Q: What does PBEsol on r²SCAN geometries give for Re interstitial migration in tantalum(III) nitride (TaN) (No. 189) (remark: not checked against measurements; may not be converged with the cell's size)?
A: The solution energy at the highest saddle (against bulk Re) is 11.54 eV.

Q: What does PBEsol on r²SCAN geometries give for Li interstitial migration in hafnium diboride (HfB2) (No. 191) (remark: not checked against measurements; may not be converged with the cell's size)?
A: The solution energy at the highest saddle (against bulk Li) is 7.35 eV.

Q: What does PBEsol on r²SCAN geometries give for Li migration by the interstitial mechanism in ZrB2 (P6/mmm) (remark: not checked against measurements; may not be converged with the cell's size)?
A: The solution energy at the highest saddle (against bulk Li) is 6.70 eV.

Q: What does r²SCAN give for Co migration by the interstitial mechanism in MoSi2 (I4/mmm) (remark: not checked against measurements; may not be converged with the cell's size)?
A: The solution energy at the highest saddle (against bulk Co) is 5.82 eV.

Task: estimate the RPBE on r²SCAN geometries result for Ir migration by the interstitial mechanism in WSi2 (I4/mmm) (remark: not checked against measurements; may not be converged with the cell's size).
Answer: solution energy at the highest saddle (against bulk Ir) 7.49 eV